Simulation summary

| compound | system | functional | remark | result |
|---|---|---|---|---|
| aqueous cleavage of the Si-H bond of Si-H at a corner of a ten-atom cage cut from silicon and capped with H, as on a (111) face (a cluster model of silicon) by HF2⁻ with NH4⁺ | 3 further explicit waters, etchant at 1 mol/L, its parts already together, direct path with no adduct | ωB97M-V/C-PCM//B3LYP-D4 | this method missed its lab check; the change with temperature is unreliable | log10 of the per-bond transition state theory rate in s⁻¹ at 80 °C with 1 M preformed etchant complex -8.3 |
| H3O⁺ acid hydrolysis of the Si-H bond in Si(SiH3)2F-H in aqueous solution (Si cluster model) | 3 further explicit waters, etchant at 1 mol/L, associative path | DLPNO-CCSD(T)/CBS//B3LYP-D4 plus ωB97M-V/SMD solvation | this method missed its lab check; the change with temperature is unreliable; probably too high, as the hydronium must stay beside the bond | log₁₀(k_TST/s⁻¹) per bond (80 °C, [etchant] = 1 M) -6.4; log₁₀(k_TST/s⁻¹) per bond (160 °C, [etchant] = 1 M) -4.6 |
| the aqueous cleavage of the Si-O bond of Si(OSiH3)F2-OSiH3 (a cluster model of SiO2) by H3PO4 with H3O⁺ | 3 further explicit waters, etchant at 1 mol/L, its parts already together, associative path | LC-ωPBE-D3(BJ)/SMD//B3LYP-D4 | this method missed its lab check; the change with temperature is unreliable | log10 of the per-bond transition state theory rate in s⁻¹ at 80 °C with 1 M preformed etchant complex 0.6; log10 of the per-bond transition state theory rate in s⁻¹ at 160 °C with 1 M preformed etchant complex 0.9 |
| aqueous cleavage of the Si-O bond of SiF-O at a corner of the cube Si8O12, whose other corners bear H (a cluster model of SiO2) by H3PO4 | 3 further explicit waters, etchant at 1 mol/L, associative path | ωB97M-V/C-PCM//B3LYP-D4 | this method missed its lab check; the change with temperature is unreliable | log₁₀(k_TST/s⁻¹) per bond (80 °C, [etchant] = 1 M) -0.8; log₁₀(k_TST/s⁻¹) per bond (160 °C, [etchant] = 1 M) -0.4 |
| aqueous-phase hydrolysis of the In-N linkage by H3O⁺ in the In(NH2)2(NH3)-NHIn(NH2)2(NH3) cluster representing InN | 3 further explicit waters, etchant at 1 mol/L, hydrolysis | PBE0-D3(BJ)/SMD//B3LYP-D4 | this method missed its lab check; the change with temperature is unreliable; the metal has fewer neighbors than in many solids, so may react far more easily than its film; the metal may hold too few waters; ωB97M-V's barriers on metals are below measured ones; forms with a further bridge, which can be much lower, were left out | log₁₀(k_TST/s⁻¹) per bond (80 °C, [etchant] = 1 M) 1.8; log₁₀(k_TST/s⁻¹) per bond (160 °C, [etchant] = 1 M) 3.7 |
| O-O-bond-conserving cleavage of the Si-N bond of Si(NH2)F2-N(SiH3)2 by anionic HO2⁻ in water (cluster model of silicon nitride) | 3 further explicit waters, etchant at 1 mol/L, associative path | PBE0-D3(BJ)/SMD//B3LYP-D4 | this method missed its lab check; the change with temperature is unreliable; probably overstates the barrier, as another protonated group would leave first; ωB97M-V's Si-N barriers are far below those from measured etch rates | log₁₀(k_TST/s⁻¹) per bond (80 °C, [etchant] = 1 M) 5.6 |
| the aqueous oxidation of the Ge-Ge bond of Ge(OH)3-GeH3 (a cluster model of germanium) by ClO⁻ | 3 further explicit waters, etchant at 1 mol/L, one-step oxidation | ωB97M-V/C-PCM//B3LYP-D4 | this method missed its lab check; the change with temperature is unreliable; only the oxidant's O transfer was searched, and its Cl transfer may be much faster; ωB97M-V's barriers for Ge and SiGe are far above those from measured etch rates | log₁₀(k_TST/s⁻¹) per bond (80 °C, [etchant] = 1 M) 0.9 |
| aqueous reaction of water with the Y2O3 model cluster Y(OH)F(H2O)-OY(OH)2(H2O) that breaks the Y–O bond | 3 further explicit waters, in pure water, hydrolysis | PBE0-D3(BJ)/SMD//B3LYP-D4 | this method missed its lab check; the change with temperature is unreliable; the metal has fewer neighbors than in many solids, so may react far more easily than its film; the metal may hold too few waters; ωB97M-V's barriers on metals are below measured ones; forms with a further bridge, which can be much lower, were left out | log₁₀(k_TST/s⁻¹) per bond (pure H₂O, 80 °C) 7.7; log₁₀(k_TST/s⁻¹) per bond (pure H₂O, 160 °C) 8.4 |
| aqueous cleavage of the Si-O bond of Si(OH)2-O in the ring Si(OH)2O(SiH2O)2 (a cluster model of strained SiO2) by HF2⁻ with NH4⁺ | 3 further explicit waters, etchant at 1 mol/L, its parts already together, associative path | PBE0-D3(BJ)/SMD//B3LYP-D4 | this method missed its lab check; the change with temperature is unreliable | log10 of the per-bond transition state theory rate in s⁻¹ at 80 °C with 1 M preformed etchant complex 3.3 |
| cleavage of the Si-C bond of Si(OH)3-CF3 by water in aqueous solution, with Si(OH)3-CF3 as a cluster model of a low-k film as made or after a plasma | 3 further explicit waters, in pure water, associative path | LC-ωPBE-D3(BJ)/SMD//B3LYP-D4 | this method missed its lab check; the change with temperature is unreliable | log₁₀(k_TST/s⁻¹) per bond (pure H₂O, 80 °C) -4.2; log₁₀(k_TST/s⁻¹) per bond (pure H₂O, 160 °C) -2.8 |
| hydrolysis of the Si–H bond of the silicon cluster model Si(SiH3)3-H in water | 4 further explicit waters, in pure water, associative path | ωB97M-V/C-PCM//B3LYP-D4 | this method missed its lab check; the change with temperature is unreliable | log₁₀(k_TST/s⁻¹) per bond (pure H₂O, 80 °C) -9.6; log₁₀(k_TST/s⁻¹) per bond (pure H₂O, 160 °C) -7.2 |
| the aqueous cleavage of the Si-N bond of Si(NH2)3-NH2 (a cluster model of silicon nitride) by water (helped by H3PO4) | 3 further explicit waters, etchant at 1 mol/L, associative path | r2SCAN-D4/SMD//B3LYP-D4 | this method missed its lab check; the change with temperature is unreliable; ωB97M-V's Si-N barriers are far below those from measured etch rates | log₁₀(k_TST/s⁻¹) per bond (80 °C, [etchant] = 1 M) 8.0; log₁₀(k_TST/s⁻¹) per bond (160 °C, [etchant] = 1 M) 9.1 |
| aqueous cleavage of the Si-C bond of Si(OH)2-CH2 in the ring Si(OH)2CH2(SiH2CH2) (a cluster model of SiC or SiCO) by water | 3 further explicit waters, in pure water, direct path with no adduct | r2SCAN-D4/SMD//B3LYP-D4 | this method missed its lab check; the change with temperature is unreliable | log₁₀(k_TST/s⁻¹) per bond (pure H₂O, 80 °C) -5.2; log₁₀(k_TST/s⁻¹) per bond (pure H₂O, 160 °C) -3.6 |
| the aqueous cleavage of the Si-Si bond of Si(SiH3)(OH)2-SiH3 (a cluster model of silicon) by F⁻ | 2 further explicit waters, etchant at 1 mol/L, associative path | DLPNO-CCSD(T)/CBS//B3LYP-D4 plus ωB97M-V/SMD solvation | this method missed its lab check; the change with temperature is unreliable | log₁₀(k_TST/s⁻¹) per bond (80 °C, [etchant] = 1 M) 6.1 |
| Si–H bond oxidation in SiF3-H by aqueous H2O2 | 3 further explicit waters, etchant at 1 mol/L, multistep oxidation | r2SCAN-D4/SMD//B3LYP-D4 | this method missed its lab check; the change with temperature is unreliable | log₁₀(k_TST/s⁻¹) per bond (80 °C, [etchant] = 1 M) 8.0 |
| Si–Si oxidation by HO2⁻(aq) in silicon modeled as the SiF3-SiH(SiH3)2 cluster | 3 further explicit waters, etchant at 1 mol/L, multistep oxidation | LC-ωPBE-D3(BJ)/SMD//B3LYP-D4 | this method missed its lab check; the change with temperature is unreliable; another path, with a much lower barrier, may be taken instead | log₁₀(k_TST/s⁻¹) per bond (80 °C, [etchant] = 1 M) 3.4 |
| breaking of the Si-O bond in a cluster model of SiO2, Si(OH)2F-OSiH3, on reaction with F⁻ in the aqueous phase | 1 further explicit water, etchant at 1 mol/L, associative path | ωB97M-V/C-PCM//B3LYP-D4 | this method missed its lab check; the change with temperature is unreliable; with so few waters the barrier may be far off | log₁₀(k_TST/s⁻¹) per bond (80 °C, [etchant] = 1 M) 4.1 |
| oxidation of the Si–Ge bond in Si(GeH3)2(OH)-GeH3 (a cluster model of SiGe) by aqueous H2O2 in the presence of F⁻ | 3 further explicit waters, etchant at 1 mol/L, its parts already together, multistep oxidation | LC-ωPBE-D3(BJ)/SMD//B3LYP-D4 | this method missed its lab check; the change with temperature is unreliable; ωB97M-V's barriers for Ge and SiGe are far above those from measured etch rates | log10 of the per-bond transition state theory rate in s⁻¹ at 80 °C with 1 M preformed etchant complex -4.3 |
| the aqueous oxidation of the Si-Sb bond of SiH2(OH)-SbH2 (a cluster model of antimony-doped silicon) by H2O2 with HF | 3 further explicit waters, etchant at 1 mol/L, its parts already together, one-step oxidation | r2SCAN-D4/SMD//B3LYP-D4 | this method missed its lab check; the change with temperature is unreliable | log10 of the per-bond transition state theory rate in s⁻¹ at 80 °C with 1 M preformed etchant complex 2.8 |
| the aqueous cleavage of the Si-N bond of Si(OH)2F-NHSiH3 (a cluster model of silicon nitride) by two HF | 3 further explicit waters, etchant at 1 mol/L, its parts already together, associative path | r2SCAN-D4/SMD//B3LYP-D4 | this method missed its lab check; the change with temperature is unreliable; ωB97M-V's Si-N barriers are far below those from measured etch rates | log10 of the per-bond transition state theory rate in s⁻¹ at 80 °C with 1 M preformed etchant complex 5.7 |
| the aqueous cleavage of the In-As bond of In(OH)2(H2O)-AsH2 (a cluster model of InAs) by acid hydrolysis with H3O⁺ | 3 further explicit waters, etchant at 1 mol/L, hydrolysis | PBE0-D3(BJ)/SMD//B3LYP-D4 | this method missed its lab check; the metal has fewer neighbors than in many solids, so may react far more easily than its film; the metal may hold too few waters; ωB97M-V's barriers on metals are below measured ones | log₁₀(k_TST/s⁻¹) per bond (25 °C, [etchant] = 1 M) -2.7 |
| the aqueous cleavage of the Si-Si bond of SiF3-SiH2PH2 (a cluster model of phosphorus-doped silicon) by HF | 3 further explicit waters, etchant at 1 mol/L, associative path | LC-ωPBE-D3(BJ)/SMD//B3LYP-D4 | this method missed its lab check; the change with temperature is unreliable | log₁₀(k_TST/s⁻¹) per bond (80 °C, [etchant] = 1 M) -6.5 |
| aqueous cleavage of the Si-O bond of Si-OH at a corner of the cube Si8O12, whose other corners bear H (a cluster model of SiO2) by HF2⁻ | 3 further explicit waters, etchant at 1 mol/L, associative path | LC-ωPBE-D3(BJ)/SMD//B3LYP-D4 | this method missed its lab check; the change with temperature is unreliable | log₁₀(k_TST/s⁻¹) per bond (80 °C, [etchant] = 1 M) 2.1 |
| reaction of the OH⁻ anion with In(OH)2(H2O)–PH2 (model compound for InP) that cleaves the In–P linkage in water | 2 further explicit waters, etchant at 1 mol/L, hydrolysis | ωB97M-V/C-PCM//B3LYP-D4 | this method missed its lab check; the change with temperature is unreliable; the metal has fewer neighbors than in many solids, so may react far more easily than its film; the metal may hold too few waters; ωB97M-V's barriers on metals are below measured ones | log₁₀(k_TST/s⁻¹) per bond (80 °C, [etchant] = 1 M) -3.2 |